1. Tl4Ge8S3 [R-3m]: r2SCAN+rVV10 average volume per atom 26 Å³ per atom